| formula | symmetry | case | functional | remark | result |
|---|---|---|---|---|---|
| interstitial O in amorphous Ga-Zn-O with an Ga/Zn atomic ratio of 1/5 | - | at a site where it rests at charge 0 as a peroxide ion, with O bonded to Ga at 1.93 Å, Zn at 2.03 Å, Zn at 2.18 Å, and O bonded to Zn at 2.07 Å, Ga at 2.25 Å, Fermi level at the conduction band minimum, against ½O2 | HSE06 | a learned potential made the glass; not checked against measurements, and a related check on crystals missed; one site in one model; includes a lasting rearrangement of the glass | formation energy in charge state -2 -1.46 eV |
| monoclinic zirconia | P2₁/c | La–N complex (LaZr–NO), energetically preferred configuration in each charge state | r2SCAN | the supercell may bias an open shell's anisotropy; not checked against measurements | slope of defect formation energy vs. (001) biaxial tensile strain, charge state +1, Fermi level at VBM -291 meV/%; strain sensitivity of the charged-state formation energy at the VBM, q = +1, uniaxial tensile stress along [100], signed per unit tensile strain -126 meV/% |